Calculated properties

According to r2SCAN+rVV10, La$_{8}$GeP$_{5}$ [I-4, #82] has a B$_{0}$ of 69 GPa.
According to r²SCAN, Na$_{3}$PdCr$_{2}$Se$_{6}$ [C2/m, #12] has a shortest Pd–Se bond length of 2.54 Å, a shortest Cr–Se bond length of 2.55 Å and a shortest Na–Se bond length of 2.96 Å.
According to r2SCAN+rVV10, Rb$_{3}$Y$_{3}$TiS$_{8}$ [R-3m, #166] has an electron effective mass in the ab plane of 1.5 mₑ and an electron effective mass along c of 4.2 mₑ.
At the r²SCAN level, Y3Rh9In3Si2 [P-62m] shows a heat of formation of -0.88 eV atom⁻¹.
At the r2SCAN+rVV10 level, BiC$_{3}$N$_{3}$H$_{6}$S$_{6}$ [P-1, #2] shows a m$_{e}$* of 1.50 mₑ.
According to r²SCAN, SrAg$_{2}$AsS$_{4}$ [I222, #23] has an Ag 4d PDOS per atom integrated over occupied states of 9.8, an occupied Ag 4d band centre relative to E$_{F}$ of -4.36 eV, an As 4s PDOS per atom integrated over occupied states of 1.7, an occupied As 4s band centre relative to E$_{F}$ of -12.06 eV, an As 4p PDOS per atom integrated over occupied states of 2.6 and a S 3p PDOS per atom integrated over occupied states of 4.8.
According to r²SCAN, Ca$_{3}$Ta$_{2}$O$_{8}$ [C2/c, #15] has a C$_{11}$ of 140 GPa, a C$_{12}$ of 90.0 GPa, a C$_{13}$ of 98.8 GPa, a C$_{22}$ of 191 GPa, a C$_{23}$ of 78.2 GPa and a C$_{33}$ of 134 GPa.
According to r2SCAN+rVV10, C$_{14}$H$_{14}$O$_{7}$Zn [P2$_{1}$, #4] has a distance to the convex hull of 150 meV per atom, a cohesive energy of 5.00 eV atom⁻¹ and a ρ$_{calc}$ of 1.81 g cm⁻³.
According to r²SCAN, Ba$_{3}$Y$_{2}$MoO$_{9}$ [Immm, #71] has an effective hole mass parallel to b of 0.27 mₑ.
According to r²SCAN, La$_{4}$Rh$_{3}$ [I-43d, #220] has an avg. Bader vol. (La) of 23.4 Å³ and an avg. Bader vol. (Rh) of 29.3 Å³.
According to r²SCAN, Zr$_{2}$NiPtSn$_{2}$ [Pm, #6] has a shortest Ni–Sn bond length of 2.63 Å, a shortest Zr–Ni bond length of 2.63 Å, a shortest Pt–Sn bond length of 2.72 Å and a shortest Zr–Pt bond length of 2.72 Å.
According to r²SCAN, Sc2RuIn3 [P63/mmc] has an ε$_{1}$ at 633 nm of 0.31 and an Im(ε) at 633 nm of 22.
According to r²SCAN, BaPd$_{5}$Si$_{3}$ [Cmcm, #63] has a barium 5d density of states at the Fermi energy per eV per barium atom of 0.37, a palladium 4d density of states at the Fermi energy per eV per palladium atom of 0.22 and a silicon 3p density of states at the Fermi energy per eV per silicon atom of 0.44.
According to r²SCAN, Sc$_{6}$ZnAl$_{3}$ [P2$_{1}$/m, #11] has a shear modulus G of 39.3 GPa, an elastic modulus of 100 GPa, a Poisson ratio of 0.28, a ρ$_{calc}$ of 3.41 g cm⁻³, a bulk modulus B of 74.5 GPa and a Ranganathan–Ostoja-Starzewski anisotropy index of 1.3.
At the r²SCAN level, BaTiSiO$_{5}$ [C2/c, #15] shows a heat of formation of -3.23 eV atom⁻¹.
According to r²SCAN, Nb$_{6}$MnSn [Pm-3, #200] has a σ$_{abs}$/V for a small spherical nanoparticle in water at λ = 400–700 nm of 13 μm²/μm³ and a σ$_{abs}$/V for a small spherical nanoparticle in water at λ = 700–1350 nm of 3.0 μm²/μm³.
At the r²SCAN level, MgZr2Pd2Zn2 [C2/m] shows a volume per atom of 17.4 Å3/atom.
According to r2SCAN+rVV10, Hg$_{2}$TeS [P-4m2, #115] has a CIE 1976 lightness of 63, a CIELAB a* (+ red, − green) of 1, a b* of 2 and a CIELAB chroma of 2.
At the r²SCAN level, TaRu [Cmmm] shows an unscreened plasma energy of the conduction electrons of 5.89 eV, a minimum Drude plasma frequency over polarization directions of 5.80 eV, a lowest bulk plasmon energy of 16.29 eV, a fraction of incident sunlight absorbed by an opaque specimen of 42 %, a T$_{vis}$ of a 10 nm film of 17 % and a hyperbolic window width of 0.00 eV.
According to r²SCAN, Y2RhSi2 [P4/mbm] has a worst-axis resistivity scaling figure of merit ρ$_{0}$ × λ of 20.6 ×10⁻¹⁶ Ω m².
At the r²SCAN level, Ni12InSb3 [P4/mmm] shows an ε$_{2}$ at 0.5 eV excluding the intraband (Drude) term of 33, an ε$_{2}$ at 0.75 eV excluding the intraband (Drude) term of 52, an ε$_{2}$ at 1 eV excluding the intraband (Drude) term of 61, an ε$_{2}$ at 1.25 eV excluding the intraband (Drude) term of 53, an ε$_{2}$ at 1.5 eV excluding the intraband (Drude) term of 44 and an ε$_{2}$ at 2 eV excluding the intraband (Drude) term of 18.
According to r2SCAN+rVV10 shifted to the HSE06 gap, CsKNaBi [P-3m1, #164] has a calculated absorption edge offset above E$_{g}$ of 0.24 eV, a direct absorption onset at α = 10 μm⁻¹ of 1.75 eV, a coefficient of direct absorption for 589 nm light of 24 per μm and a maximum theoretical PV efficiency for a 0.5-micrometer-thick absorber (direct absorption only) of 14.1 %.
According to r2SCAN+rVV10, VSbS$_{4}$ [C2/m, #12] has a distance to the convex hull of 23 meV per atom, a cohesive energy of 3.99 eV atom⁻¹, a ρ$_{calc}$ of 3.94 g cm⁻³ and a formation energy E$_{f}$ calculated with spin–orbit coupling (SOC) of -0.644 eV atom⁻¹.
At the r2SCAN+rVV10 level, ZnC [P-3m1] shows a zinc 3d density of states at the Fermi energy per eV per zinc atom of 0.005 and a carbon 2p density of states at the Fermi energy per eV per carbon atom of 0.054.